Relaxed structures from a DFT study of the reaction Si-O + HCl → Si-Cl + H-O of one molecule with one Si-O bond in amorphous SiO2 of low density

They can include metastable forms, forms that only their symmetry keeps from distorting, and reference structures, such as a clean host or a free molecule. Many lattices were held, and may come from another functional. Learned potentials proposed many of the starting structures, and made any amorphous part.

A cell of the film with the gas or its products, at a minimum along the reaction's path (1 Cl, 1 H, 72 O and 36 Si atoms), relaxed in r2SCAN+rVV10:
110
Lattice="12.4494 0.5335 -0.5064 0.535 12.3085 0.1234 -0.499 0.114 12.1183" pbc="T T T"
O 5.049 5.563 -0.127
O 7.408 6.525 -0.108
O 11.631 1.928 -0.002
Si 7.801 3.315 0.075
Si 4.282 9.177 0.091
Si 11.596 10.503 0.067
Si 10.79 3.229 0.449
O 9.222 2.826 0.698
O 11.188 6.375 0.688
Si 6.366 5.673 0.815
O 2.927 9.678 0.812
O 10.387 10.037 1.032
Cl 7.58 11.814 1.001
O 6.992 4.218 1.152
Si 2.072 6.273 1.294
O 1.238 7.664 1.259
O 5.198 8.581 1.291
H 7.601 10.586 1.369
O 0.451 10.133 1.526
O 11.492 3.981 1.718
Si 1.705 9.151 1.717
Si 12.01 5.529 1.826
O 1.155 5.136 1.989
O 3.451 6.61 2.089
O 6.049 6.362 2.247
Si 4.836 7.42 2.381
Si 10.317 9.86 2.636
O 11.277 8.654 3.11
O 8.759 9.577 3.053
O 11.733 6.105 3.306
O 2.154 9.08 3.258
O 10.804 11.205 3.419
O 4.651 8.135 3.807
Si 11.702 7.491 4.146
O 3.978 10.666 4.127
O 6.655 10.881 4.082
Si 3.433 9.136 4.236
Si 7.986 10.022 4.412
O 9.551 0.933 4.836
Si 5.281 11.234 4.879
Si 10.413 11.662 4.924
O 4.715 0.522 5.05
O 0.705 7.24 5.301
O 10.595 7.44 5.327
O 7.545 8.75 5.287
O 9.039 10.879 5.315
O 7.05 1.646 5.562
O 2.949 8.637 5.677
O 9.05 3.324 5.789
Si 8.636 1.761 5.87
O 11.587 11.293 5.962
Si 5.629 1.227 6.202
O 5.236 10.454 6.307
Si 1.726 7.872 6.394
O 4.862 2.508 6.814
O 7.561 5.275 6.832
Si 10.223 7.035 6.847
Si 7.476 8.481 6.879
Si 8.892 4.394 6.988
O 10.123 5.424 6.97
O 6.231 7.468 7.131
O 0.971 9.016 7.246
Si 12.501 10.799 7.185
O 2.336 6.662 7.283
O 8.876 7.793 7.313
O 8.925 1.205 7.38
O 6.432 12.418 7.487
O 5.194 5.021 7.675
Si 5.999 10.861 7.676
Si 6.453 5.997 7.758
O 7.254 9.834 7.763
O 2.938 4.03 7.917
O 11.395 7.447 7.854
Si 4.504 3.591 7.964
O 0.958 11.494 8.288
O 8.768 3.592 8.39
Si 2.411 5.492 8.407
O 11.613 10.271 8.451
Si 8.675 2.013 8.772
O 5.018 10.733 8.94
O 0.916 5.277 8.973
O 7.218 1.611 9.335
O 6.855 6.268 9.3
O 4.969 2.979 9.397
Si -0.078 6.406 9.534
O 3.365 5.97 9.631
O 9.824 1.723 9.837
Si 12.403 9.696 9.76
Si 1.386 11.673 9.86
O 0.695 7.757 9.985
O 2.944 12.083 9.971
Si 5.842 1.832 10.163
Si 4.469 11.565 10.218
O 4.916 0.518 10.312
O 11.643 6.369 10.317
O -0.113 0.411 10.517
O 9.094 6.591 10.622
O 1.143 10.227 10.575
Si 7.601 5.989 10.686
Si 10.933 1.097 10.814
O 7.597 4.381 10.909
O 11.37 9.542 10.998
Si 3.367 6.424 11.167
O 3.524 8.042 11.207
O 10.351 4.38 11.326
Si 10.438 5.992 11.274
O 4.473 10.537 11.468
O 10.835 12.016 11.451
O 6.311 2.267 11.66
O 1.992 5.957 11.907

A cell of the film after the reaction (1 Cl, 1 H, 72 O and 36 Si atoms), relaxed in r2SCAN+rVV10:
110
Lattice="12.4494 0.5335 -0.5064 0.535 12.3085 0.1234 -0.499 0.114 12.1183" pbc="T T T"
O 11.613 1.899 -0.127
O 5.095 5.722 -0.111
O 7.474 6.651 -0.124
Si 11.645 10.471 -0.007
Si 7.847 3.431 0.058
Si 4.238 9.23 0.059
Si 10.845 3.226 0.379
O 9.264 2.917 0.666
O 11.287 6.348 0.694
Si 6.424 5.816 0.812
O 2.898 9.685 0.822
O 10.516 9.86 0.973
O 7.051 4.355 1.131
O 5.189 8.58 1.191
O 1.244 7.676 1.348
Si 2.116 6.311 1.401
O 0.468 10.189 1.474
O 11.596 3.933 1.653
Si 1.686 9.184 1.747
Si 12.084 5.484 1.834
O 1.237 5.132 2.071
O 3.489 6.665 2.204
O 6.115 6.498 2.26
Cl 7.446 10.544 2.324
Si 4.864 7.526 2.382
H 8.655 8.458 2.36
Si 10.6 9.568 2.572
O 9.37 8.586 2.996
O 11.873 8.71 3.099
O 11.758 6.06 3.305
O 2.129 9.183 3.285
O 10.695 11.013 3.335
O 4.683 8.392 3.725
Si 11.969 7.45 4.12
Si 3.409 9.263 4.246
O 3.783 10.85 4.263
Si 7.537 10.313 4.355
O 9.377 0.827 4.732
O 6.375 11.344 4.741
Si 10.278 11.553 4.804
O 7.192 8.868 4.997
O 8.893 10.767 5.11
Si 4.856 11.526 5.238
O 0.991 6.969 5.29
O 10.879 7.579 5.306
O 4.273 0.819 5.379
O 6.889 1.591 5.468
O 8.894 3.272 5.661
O 3.019 8.658 5.672
Si 8.482 1.703 5.761
O 11.434 11.25 5.895
Si 5.522 1.351 6.302
Si 1.824 7.845 6.373
O 9.997 5.471 6.614
Si 7.344 8.543 6.586
O 4.724 10.707 6.636
Si 10.174 7.083 6.666
Si 8.833 4.385 6.837
O 7.461 5.219 6.84
O 8.797 7.897 6.881
O 5.054 2.728 6.975
O 6.198 7.477 7.008
O 0.865 8.967 7.046
Si 12.443 10.767 7.053
O 8.773 1.2 7.291
O 2.482 6.782 7.392
O 7.117 9.901 7.463
O 6.351 12.501 7.547
Si 5.902 10.94 7.729
Si 6.479 6.087 7.779
O 2.95 4.089 7.931
O 5.175 5.191 7.937
O 11.099 7.361 7.952
Si 4.525 3.732 8.113
O 0.954 11.442 8.141
O 8.893 3.606 8.266
Si 2.384 5.536 8.419
O 11.617 10.261 8.368
Si 8.645 2.047 8.679
O 0.819 5.311 8.764
Si 12.285 6.918 8.94
O 5.245 10.731 9.173
O 7.178 1.772 9.31
O 7.034 6.473 9.253
O 4.902 3.084 9.553
O 9.796 1.655 9.717
O 3.246 5.924 9.728
Si 1.41 11.638 9.712
O 0.674 7.726 9.798
O 2.971 12.081 9.829
Si 5.837 1.931 10.221
Si 0.004 9.147 10.151
O 11.76 6.354 10.332
Si 4.489 11.641 10.274
O -0.138 0.325 10.394
O 4.902 0.619 10.408
O 1.23 10.179 10.423
Si 10.909 1.045 10.701
Si 7.684 6.114 10.674
O 9.2 6.66 10.663
O 7.612 4.497 10.874
O 11.482 9.529 10.925
O 3.475 8.128 11.13
Si 3.351 6.502 11.205
O 10.406 4.392 11.272
Si 10.533 6.002 11.273
O 10.803 11.974 11.383
O 4.395 10.672 11.561
O 6.379 2.342 11.698
O 2.027 6.028 12.012

A cell of the film with the gas or its products, at a minimum along the reaction's path (1 Cl, 1 H, 72 O and 36 Si atoms), relaxed in r2SCAN+rVV10:
110
Lattice="12.4494 0.5335 -0.5064 0.535 12.3085 0.1234 -0.499 0.114 12.1183" pbc="T T T"
O 11.63 1.927 -0.058
O 7.392 6.496 -0.139
Si 7.786 3.292 0.023
Si 11.59 10.504 0.021
Si 4.277 9.154 0.054
Si 10.78 3.221 0.397
O 9.212 2.816 0.645
O 11.162 6.367 0.641
Si 6.343 5.646 0.776
O 2.923 9.662 0.774
O 10.38 10.079 0.998
O 6.964 4.184 1.101
O 1.224 7.654 1.214
Si 2.051 6.261 1.251
O 5.18 8.545 1.254
O 0.447 10.131 1.481
O 11.473 3.972 1.671
Si 1.693 9.14 1.671
Si 11.985 5.521 1.779
O 1.13 5.126 1.944
O 3.428 6.585 2.054
O 6.022 6.325 2.213
Si 4.816 7.392 2.345
Si 10.303 9.86 2.592
O 11.271 8.65 3.048
O 8.749 9.579 2.997
O 2.134 9.063 3.215
O 11.705 6.098 3.259
O 10.791 11.194 3.398
O 4.625 8.112 3.77
O 6.637 10.897 4.008
Si 11.692 7.491 4.088
O 3.96 10.654 4.062
Si 3.413 9.124 4.189
Si 7.957 10.017 4.337
O 9.503 0.916 4.787
Si 5.261 11.228 4.811
Si 10.377 11.646 4.895
O 4.689 0.512 5.006
O 0.7 7.223 5.239
O 7.487 8.741 5.201
O 10.592 7.462 5.277
O 9.001 10.857 5.273
O 7.017 1.648 5.533
O 2.923 8.651 5.638
O 9.027 3.314 5.736
Si 8.607 1.754 5.827
O 11.543 11.296 5.948
Si 5.597 1.213 6.165
O 5.219 10.432 6.233
Si 1.705 7.864 6.342
O 4.82 2.478 6.793
O 7.544 5.258 6.799
Si 10.202 7.038 6.786
Si 7.431 8.445 6.784
Si 8.883 4.388 6.935
O 10.106 5.425 6.886
O 6.196 7.431 7.065
Si 12.477 10.788 7.148
O 2.323 6.656 7.232
O 8.84 7.787 7.23
O 0.922 8.994 7.19
O 8.91 1.2 7.332
O 6.407 12.391 7.439
Si 5.956 10.839 7.611
O 5.186 4.98 7.664
Si 6.431 5.973 7.724
O 7.216 9.798 7.691
O 11.346 7.449 7.825
Si 4.473 3.562 7.947
O 2.912 4.02 7.884
O 0.96 11.47 8.239
O 8.787 3.591 8.341
Si 2.386 5.487 8.36
O 11.597 10.269 8.424
Si 8.67 2.013 8.723
O 0.882 5.28 8.91
O 4.984 10.699 8.878
O 7.203 1.625 9.269
O 6.834 6.276 9.26
O 4.925 2.934 9.379
Si -0.106 6.406 9.488
H 7.901 9.818 9.456
O 3.337 5.96 9.586
Si 12.397 9.691 9.726
O 9.815 1.715 9.789
Si 1.387 11.661 9.811
O 0.68 7.751 9.931
O 2.948 12.068 9.925
Si 5.835 1.799 10.125
Si 4.468 11.53 10.175
O 4.939 0.464 10.276
O 11.627 6.368 10.277
O -0.112 0.412 10.455
O 1.14 10.22 10.534
Si 7.577 5.978 10.647
O 9.073 6.571 10.569
Cl 7.915 9.999 10.736
Si 10.936 1.095 10.757
O 7.565 4.363 10.855
O 11.375 9.528 10.969
Si 3.348 6.411 11.125
Si 10.418 5.985 11.227
O 3.51 8.028 11.161
O 10.337 4.373 11.275
O 4.465 10.517 11.433
O 10.849 12.013 11.393
O 6.321 2.217 11.62
O 4.53 5.659 11.945
O 1.972 5.946 11.865

A cell of the film with the gas or its products, at a minimum along the reaction's path (1 Cl, 1 H, 72 O and 36 Si atoms), relaxed in r2SCAN+rVV10:
110
Lattice="12.4494 0.5335 -0.5064 0.535 12.3085 0.1234 -0.499 0.114 12.1183" pbc="T T T"
O 11.43 1.844 -0.05
Si 7.702 3.365 -0.077
Si 4.291 9.173 0.038
O 7.511 6.575 0.05
Si 11.614 10.277 0.182
Si 10.682 3.198 0.38
O 9.097 2.868 0.6
O 11.216 6.314 0.656
O 2.869 9.52 0.708
Si 6.362 5.701 0.81
O 6.879 4.191 1.051
O 10.51 9.644 1.166
Si 2.114 6.22 1.28
O 5.141 8.526 1.265
O 1.217 7.56 1.49
O 11.469 3.912 1.631
O 0.483 10.015 1.584
O 1.232 4.94 1.733
Si 12.112 5.417 1.687
Si 1.757 9.073 1.771
O 3.466 6.519 2.131
O 6.039 6.327 2.264
Si 4.826 7.382 2.389
Si 10.32 9.702 2.764
O 8.72 9.615 3.037
O 12.06 6.064 3.149
O 2.332 9.197 3.255
O 10.837 11.113 3.436
O 11.103 8.491 3.495
O 4.698 8.099 3.822
Si 12.073 7.355 4.106
O 6.759 11.136 4.059
O 4.175 10.687 4.179
Si 3.581 9.197 4.264
Si 7.973 10.126 4.375
O 9.354 0.901 4.779
O 4.533 0.693 4.912
O 1.087 7.42 4.944
Si 5.399 11.413 4.906
Si 10.401 11.668 4.904
O 7.394 8.871 5.194
O 9.097 10.796 5.342
O 11.607 6.821 5.539
O 6.842 1.316 5.693
O 3.097 8.847 5.754
Si 8.415 1.559 5.925
O 8.615 3.164 5.965
O 9.096 7.065 6.032
O 11.583 11.485 5.973
Si 5.293 1.488 6.115
Si 1.812 8.024 6.277
O 4.866 3.002 6.438
O 5.585 10.756 6.397
Si 7.876 8.026 6.451
Si 10.491 6.481 6.61
O 10.349 4.892 6.823
O 6.562 7.276 6.979
O 0.853 9.067 7.057
Si 12.476 10.857 7.145
Si 9.011 4.099 7.224
O 2.302 6.829 7.237
O 8.828 0.915 7.369
O 4.905 0.713 7.485
O 7.864 5.142 7.628
O 2.907 4.233 7.694
Si 4.457 3.786 7.806
O 5.267 5.174 7.796
Si 5.653 11.431 7.874
Si 6.582 6.028 8
O 10.948 7.117 8.02
Cl 8.724 9.037 8.018
Si 2.331 5.618 8.302
O 0.976 11.482 8.316
O 11.573 10.291 8.395
O 9.215 3.183 8.525
H 7.625 10.53 8.518
O 7.066 11.316 8.619
Si 8.575 1.712 8.768
O 0.818 5.312 8.781
O 4.471 10.933 8.866
O 6.99 1.742 9.049
Si 12.224 6.844 8.975
O 4.752 2.996 9.194
O 6.721 6.622 9.499
O 3.271 6.007 9.563
Si 12.332 9.653 9.697
O 0.525 7.708 9.784
Si 1.227 11.641 9.929
O 11.978 0.744 10.002
O 9.361 1.16 10.025
Si 5.664 1.89 9.974
O 4.744 0.594 10.306
Si 4.222 11.684 10.292
O 2.686 12.23 10.277
O 11.736 6.256 10.37
O 1.099 10.134 10.541
O 9.129 6.639 10.613
O 7.517 4.516 10.818
Si 7.6 6.142 10.76
Si 10.651 0.855 10.923
O 3.649 8.133 11.029
O 11.368 9.458 10.987
Si 3.411 6.528 11.067
Si 10.445 5.952 11.245
O 10.275 4.347 11.26
O 6.238 2.341 11.433
O 4.419 10.623 11.508
O 10.689 11.826 11.772
O 4.602 5.8 11.896
O 2.039 6.161 11.853

A cell of the film after the reaction (1 Cl, 1 H, 72 O and 36 Si atoms), relaxed in r2SCAN+rVV10:
110
Lattice="12.4494 0.5335 -0.5064 0.535 12.3085 0.1234 -0.499 0.114 12.1183" pbc="T T T"
O 11.462 1.867 -0.071
Si 7.713 3.379 -0.071
O 7.468 6.594 0.021
Si 4.283 9.167 0.064
Si 11.632 10.294 0.184
Si 10.693 3.206 0.372
O 9.109 2.864 0.587
O 11.204 6.321 0.68
O 2.848 9.499 0.715
Si 6.349 5.706 0.806
O 6.902 4.21 1.059
O 10.497 9.685 1.147
Si 2.102 6.224 1.317
O 5.124 8.531 1.301
O 11.464 3.91 1.636
O 1.205 7.559 1.556
O 0.48 10.017 1.622
Si 12.098 5.418 1.708
O 1.22 4.941 1.762
Si 1.753 9.073 1.808
O 3.462 6.507 2.159
O 6.036 6.327 2.265
Si 4.82 7.374 2.415
Si 10.318 9.71 2.748
O 8.721 9.61 3.027
O 12.035 6.049 3.177
O 2.352 9.217 3.28
O 10.829 11.114 3.438
O 11.118 8.498 3.456
O 4.697 8.077 3.853
O 6.774 11.15 4.046
Si 12.064 7.363 4.104
O 4.2 10.667 4.243
Si 3.591 9.183 4.302
Si 7.967 10.111 4.364
O 9.337 0.88 4.788
O 4.535 0.687 4.927
O 1.09 7.408 4.936
Si 5.433 11.414 4.926
Si 10.389 11.65 4.909
O 7.365 8.857 5.16
O 9.087 10.773 5.347
O 11.584 6.886 5.553
O 6.832 1.353 5.701
O 3.093 8.826 5.785
Si 8.409 1.563 5.923
O 8.662 3.156 5.943
O 9.064 7.076 6.025
O 11.567 11.475 5.982
Si 5.279 1.499 6.126
Si 1.797 8.002 6.284
Si 7.832 8.031 6.444
O 5.691 10.778 6.418
O 4.826 3.002 6.452
Si 10.462 6.527 6.614
O 10.337 4.933 6.817
O 6.519 7.237 6.923
O 0.826 9.043 7.052
Si 12.468 10.842 7.146
Si 9.014 4.113 7.198
O 2.276 6.804 7.244
O 8.783 0.908 7.383
O 4.924 0.714 7.499
O 7.811 5.093 7.582
O 2.871 4.214 7.733
Si 4.426 3.78 7.828
O 5.221 5.174 7.814
Si 5.746 11.442 7.899
Si 6.555 6.013 7.969
O 10.918 7.146 8.034
Cl 8.583 9.04 8.023
H 7.974 11.378 8.173
Si 2.296 5.606 8.325
O 0.986 11.464 8.297
O 11.568 10.3 8.409
O 9.239 3.201 8.502
O 7.149 11.313 8.67
Si 8.59 1.747 8.778
O 0.778 5.31 8.793
O 4.617 10.896 8.915
Si 12.198 6.862 8.98
O 7.01 1.77 9.084
O 4.745 2.985 9.208
O 6.73 6.611 9.463
O 3.23 6.005 9.587
Si 12.34 9.659 9.703
O 0.526 7.716 9.773
Si 1.257 11.635 9.905
O 9.406 1.177 10.005
Si 5.67 1.899 9.998
O 2.733 12.197 10.221
O 4.773 0.59 10.336
Si 4.271 11.665 10.309
O 11.72 6.3 10.389
O -0.419 0.236 10.488
O 1.112 10.139 10.536
O 9.115 6.657 10.634
Si 7.586 6.154 10.745
O 7.52 4.525 10.817
Si 10.702 0.876 10.901
O 11.397 9.458 11.005
Si 3.388 6.527 11.089
O 3.658 8.127 11.05
O 10.279 4.368 11.262
Si 10.434 5.976 11.264
O 6.235 2.359 11.456
O 4.414 10.621 11.546
O 10.748 11.843 11.744
O 4.572 5.776 11.913
O 2.015 6.189 11.884

A cell of the film with the gas or its products, at a minimum along the reaction's path (1 Cl, 1 H, 72 O and 36 Si atoms), relaxed in r2SCAN+rVV10:
110
Lattice="12.0063 -0.0987 -0.417 -0.0958 12.1549 0.129 -0.4126 0.1279 12.502" pbc="T T T"
O 10.185 1.186 -0.31
O 7.908 2.499 -0.153
Si 7.57 4.058 -0.113
Si 10.802 10.102 0.016
O 11.815 11.374 0.031
O 1.619 6.985 0.207
O 11.689 8.76 0.174
O 7.88 12.03 0.205
O 8.904 4.919 0.276
O 0.758 1.843 0.406
Si 0.588 3.455 0.418
Si 1.267 8.506 0.633
O 7.24 9.51 0.612
Si 7.125 7.901 0.696
H 4.226 11.181 0.671
O 6.447 4.297 1.031
O 9.687 10.3 1.17
Si 8.115 10.749 1.183
O 8.507 7.317 1.331
Si 9.107 5.838 1.609
O 5.862 7.51 1.634
O 0.189 3.965 1.88
Cl 4.361 11.116 1.95
O 10.66 5.947 2.013
O 1.77 8.659 2.158
Si 6.716 4.452 2.617
O 7.707 11.105 2.716
O 8.212 5.117 2.772
Si -0.026 5.205 2.878
O 1.246 6.193 2.955
Si 5.287 7.02 3.072
O 5.587 5.428 3.223
O 3.703 7.212 3.162
O 6.708 2.985 3.288
Si 2.133 7.523 3.258
O 8.542 1.077 3.938
O 11.739 4.421 3.895
Si 8.331 11.599 4.133
O 6.027 7.853 4.269
O 9.697 10.732 4.332
O 8.653 8.244 4.419
Si 7.502 2.225 4.47
O 11.298 8.575 4.614
O 1.792 8.055 4.747
Si 9.858 9.23 4.938
Si 7.348 7.572 5.157
O 8.287 3.361 5.287
O 7.386 5.957 5.308
O 6.423 1.502 5.438
Si 11.39 4.981 5.357
O 9.857 5.432 5.432
O 7.441 11.311 5.484
Si 0.542 7.943 5.767
Si 8.421 4.851 5.86
O 0.274 6.382 6.083
Si 6.5 0.085 6.214
O 4.982 11.475 6.229
O 11.611 3.787 6.395
O 9.757 9.323 6.555
O 7.385 8.192 6.675
O 3.273 9.528 7.045
O 2.543 12.076 7.11
O 0.878 8.612 7.206
Si 3.795 11.04 7.212
O 8.216 4.733 7.466
Si 8.802 8.412 7.478
O 1.343 2.161 7.719
O 9.51 6.977 7.748
O 6.903 0.415 7.767
O 10.786 1.652 7.801
Si -0.074 2.898 8.012
Si 2.224 8.81 8.066
Si 1.831 0.686 8.159
Si 8.773 5.781 8.561
O 2.847 7.409 8.604
Si 11.11 0.346 8.726
O 4.399 11.089 8.715
O 0.404 11.991 8.689
O 9.785 11.465 8.837
O 8.647 9.082 8.911
Si 6.94 0.328 9.397
O 2.877 0.855 9.405
O 0.025 3.734 9.382
O 7.641 6.49 9.448
O 1.963 9.717 9.415
O 9.785 4.986 9.5
O 5.081 6.534 9.703
Si 8.864 10.442 9.708
O 7.357 10.996 9.907
Si 11.231 4.567 10.004
Si 3.615 7.09 10
Si 4.021 12.058 9.953
O 5.503 0.678 10.104
O 11.438 0.832 10.23
O 8.001 1.277 10.194
Si 6.454 6.303 10.509
O 0.168 5.956 10.677
O 2.813 5.999 10.87
O 3.688 8.456 10.89
Si 2.674 9.718 10.896
O 6.543 4.763 11.017
O 9.592 10.168 11.11
O 3.515 11.093 11.16
O 11.016 3.804 11.415
Si 1.439 5.89 11.689
O 6.536 7.365 11.729
Si 11.279 0.845 11.831
Si 8.205 1.294 11.824
O 1.606 9.62 12.091
O 1.472 4.45 12.447

A cell of the film with the gas or its products, at a minimum along the reaction's path (1 Cl, 1 H, 72 O and 36 Si atoms), relaxed in r2SCAN+rVV10:
110
Lattice="12.0063 -0.0987 -0.417 -0.0958 12.1549 0.129 -0.4126 0.1279 12.502" pbc="T T T"
O 10.208 1.039 -0.071
O 7.917 2.379 -0.056
Si 7.627 3.951 -0.073
O 1.766 4.218 0.033
Si 10.78 9.992 0.023
O 11.842 11.226 0.048
O 1.621 6.871 0.19
O 11.616 8.611 0.157
O 7.867 11.919 0.166
O 8.97 4.784 0.348
Si 0.496 3.332 0.517
O 0.745 1.73 0.557
O 7.278 9.401 0.6
Si 7.123 7.795 0.667
Si 1.196 8.364 0.656
O 6.464 4.264 1.016
O 9.698 10.222 1.207
Si 8.126 10.655 1.169
O 8.51 7.212 1.293
O 5.86 7.449 1.624
Si 9.118 5.756 1.65
O 0.08 3.856 1.978
O 10.654 5.889 2.116
O 1.668 8.528 2.192
Si 6.69 4.414 2.61
O 7.678 11.04 2.688
O 8.179 5.079 2.803
Si -0.041 5.119 2.967
O 1.273 6.058 2.972
Si 5.276 6.979 3.065
O 5.549 5.38 3.208
O 3.693 7.191 3.156
O 6.679 2.935 3.256
Si 2.109 7.417 3.288
O 8.519 1.024 3.907
O 11.773 4.429 4.037
Si 8.291 11.544 4.112
O 6.024 7.828 4.247
Si 7.502 2.199 4.434
O 8.656 8.193 4.446
O 9.653 10.68 4.359
O 11.333 8.603 4.711
O 1.784 7.933 4.785
Si 9.849 9.189 4.986
O 8.315 3.353 5.204
Si 7.329 7.531 5.161
O 9.765 5.55 5.324
O 7.293 5.912 5.302
O 6.424 1.499 5.42
Si 11.288 5.059 5.437
O 7.359 11.273 5.434
Si 8.393 4.842 5.8
Si 0.574 7.953 5.861
Si 6.642 0.146 6.285
O 0.194 6.425 6.253
O 11.238 3.9 6.542
O 9.727 9.259 6.603
O 7.37 8.12 6.692
O 5.143 11.609 6.766
O 2.558 12.169 7.094
O 1.055 8.682 7.232
O 1.115 2.282 7.387
O 8.231 4.68 7.405
O 3.475 9.669 7.395
Si 8.766 8.351 7.527
O 7.436 0.586 7.644
Si 3.811 11.236 7.58
O 9.487 6.923 7.843
O 10.726 1.573 7.868
Si 1.891 1.006 8.009
Si -0.254 2.91 7.996
Si 2.353 8.806 8.191
Si 8.716 5.688 8.568
O 2.906 7.324 8.577
O 0.74 0.103 8.76
Si 11.219 0.345 8.83
O 3.067 1.666 8.929
O 8.577 9.077 8.933
O 10.024 11.314 8.885
O 4.029 11.518 9.173
Si 7.222 0.545 9.259
O -0.061 3.643 9.427
O 7.523 6.394 9.384
O 5.775 1.191 9.598
O 9.638 4.825 9.555
O 2.08 9.585 9.615
Si 8.903 10.442 9.695
Si 4.195 0.842 9.764
O 4.976 6.209 9.788
O 7.44 11.153 9.79
Si 3.495 6.77 9.988
Si 11.086 4.405 10.079
O 8.261 1.31 10.266
O 11.37 0.825 10.359
Si 6.41 6.142 10.515
O 2.554 5.666 10.682
O -0.056 5.834 10.812
O 6.657 4.622 11.025
O 3.509 7.985 11.058
Si 2.745 9.403 11.097
O 9.51 10.123 11.151
O 3.717 1.135 11.272
O 10.924 3.603 11.48
Si 1.303 5.735 11.694
O 6.498 7.24 11.709
Si 8.277 1.21 11.905
Cl 4.238 10.508 11.92
Si 11.285 0.732 11.959
H 4.204 0.792 12.027
O 1.545 9.507 12.16

A cell of the film after the reaction (1 Cl, 1 H, 72 O and 36 Si atoms), relaxed in r2SCAN+rVV10:
110
Lattice="12.0063 -0.0987 -0.417 -0.0958 12.1549 0.129 -0.4126 0.1279 12.502" pbc="T T T"
O 7.968 2.55 -0.248
O 10.182 1.079 -0.125
Si 7.58 4.096 -0.134
O 11.76 11.22 -0.073
Si 10.67 10.016 0.039
O 7.78 12.088 0.085
O 8.894 4.983 0.25
Si 0.555 3.315 0.382
O 0.926 6.488 0.384
O 11.369 8.616 0.429
O 0.739 1.706 0.453
Si 0.839 8.088 0.643
O 7.161 9.562 0.628
Si 7.126 7.944 0.719
O 6.498 4.231 1.059
Si 8.025 10.834 1.133
O 9.588 10.425 1.163
O 8.535 7.388 1.323
Si 9.131 5.899 1.578
O 5.898 7.487 1.67
O 0.144 3.886 1.82
O 10.701 5.979 1.924
O 1.713 8.374 1.973
Si 6.8 4.42 2.635
O 7.609 11.231 2.648
Si -0.06 5.131 2.811
O 8.256 5.173 2.759
O 1.291 5.991 3.027
Si 5.303 6.931 3.074
O 3.717 7.122 3.106
O 5.621 5.347 3.224
Si 2.135 7.367 3.182
O 6.855 2.965 3.325
O 11.539 4.372 3.798
O 8.604 1.006 4.035
Si 8.299 11.536 4.092
O 9.614 10.581 4.232
O 6.019 7.717 4.309
O 8.653 8.071 4.404
Si 7.543 2.154 4.536
O 1.786 8.007 4.621
O 11.283 8.475 4.564
Si 9.832 9.104 4.889
Si 7.351 7.432 5.176
Si 11.418 4.858 5.32
O 6.388 1.381 5.383
O 7.428 5.821 5.388
O 7.355 11.172 5.377
O 8.282 3.24 5.461
O 9.911 5.273 5.662
Si 0.564 7.854 5.672
Si 8.444 4.734 6.023
O 0.308 6.283 5.985
Si 6.682 0.043 6.26
O 9.742 9.227 6.507
O -0.18 3.664 6.597
O 7.362 8.118 6.656
O 5.255 11.46 6.896
O 0.974 8.579 7.054
O 2.934 0.177 7.389
O 3.34 9.699 7.429
O 7.629 0.52 7.515
Si 8.762 8.373 7.464
O 10.977 1.369 7.625
O 8.22 4.66 7.631
O 9.443 6.949 7.842
Si 3.943 11.157 7.78
Si -0.105 2.815 7.943
O 1.45 2.367 8.102
Si 2.145 8.837 8.121
Si 2.109 0.961 8.556
O 11.357 3.627 8.721
Si 8.646 5.812 8.687
O 2.712 7.434 8.73
Si 11.306 0.273 8.792
O 8.548 9.122 8.847
O 10.12 11.238 8.895
Si 7.351 0.569 9.116
O 0.766 12.15 9.107
O 5.855 1.139 9.305
O 7.395 6.556 9.365
O 1.584 9.675 9.402
O 4.292 11.197 9.38
O 3.186 1.293 9.734
Si 8.943 10.42 9.674
O 9.559 5.181 9.843
O 7.532 11.214 9.784
O 4.882 6.622 9.916
Si 4.56 0.477 10.049
Si 11.004 4.507 9.998
O 8.311 1.398 10.149
Si 3.44 7.242 10.174
O 11.273 0.923 10.271
O 0.176 5.714 10.504
Si 6.329 6.369 10.551
O 3.468 8.703 10.915
Si 2.106 9.602 10.935
O 6.482 4.829 11.044
O 9.468 10.003 11.136
O 2.646 6.263 11.183
O 10.973 3.656 11.377
O 4.86 0.442 11.621
Si 1.241 5.735 11.722
Si 8.282 1.338 11.788
O 6.536 7.431 11.751
O 0.969 8.834 11.768
Si 11.24 0.742 11.867
Cl 2.288 11.327 11.926
H 5.752 0.245 11.954
O 1.452 4.244 12.344
